First-principles data

DFT (r2SCAN) predicts that V3NiIr2 (C2/m) has a volume of 13.1 Å³/atom.